DFT results

When V2Mo3O14 [No. 33] is calculated with r2SCAN+U, the density is 3.79 g/cm³ and the energy above competing phases is 26 meV/atom. We ran DFT (r2SCAN) on ordered CuSe0.5S0.5 [No. 129] and found that its volume is 18.6 Å³ per atom.